* α-cristobalite SiO₂(101) with single silanols (one OH per surface Si) at 4.9 per nm², reaction O-Cu(hfac)* + HCOOH → O-Cu(O2CH)* + Hhfac (co-reactant's ligand exchange; following O-H* + Cu(hfac)2 → O-Cu(hfac)* + Hhfac; the grafted Cu is bonded to one O of the surface), 1.63 nm² cell: r²SCAN+rVV10 (remark: the saddle may be that of another motion) zero-point correction to the activation barrier (from the adsorbed state) 0.00 eV, zero-point correction to the transition-state energy (relative to the separated reactants) 0.01 eV